Computed values

GFN1-xTB (tight binding) run on Ga3Al3NAs5 (#6), uniaxial [001] strain of +2.4%, laterally clamped finished: strain energy per atom = 4.392 meV per atom, uniaxial stress (tension positive) = 2.753 GPa